Calculated properties

* CaMn2SnO6 [R3], Mg substituting for Mn (site 2 of 2), 1 in 8: DFT-r2SCAN (remark: doubtful) calculated widest gap near the Fermi level 0.703 eV
* CrMoP4 [#8]: DFT-r2SCAN density of states within about 0.4 eV of the Fermi level 0.283 states/eV per atom
* As4Ba4Mn3N2Ni [#1]: MACE-MPA-0 (machine-learned potential) shear modulus (Hill average) 25.61 GPa, Young's modulus (Hill average) 63.70 GPa, highest zone-centre vibration of the computed cell 737.7 cm⁻¹, Poisson's ratio (Hill average) 0.244, longitudinal speed of sound in a polycrystal 3.543 km/s, transverse speed of sound in a polycrystal 2.063 km/s
* CaMgCu [P-62m]: DFT-PBEsol density of states within about 0.2 eV of the Fermi level 0.607 states/eV per atom
* F6GaInMn [#149], neutral hydrogen in an interstitial position, 27-site supercell: OFR2 calculated widest gap near the Fermi level 1.134 eV, calculated gap between filled and empty levels 0.290 eV
* NbPRu(001) [#62], 14.3 Å thick film: DFT-r2SCAN surface energy 2.7 J/m²
* ZrCo4P2 [P42/mnm], (001) surface, 8.7 Å film: BEEF-vdW net magnetic moment 0.4 μB per atom
* MoPt2-type Pt2W, iridium incorporated on the platinum sublattice, sublattice concentration 1/18: DFT-PBEsol substitution energy 0.1 eV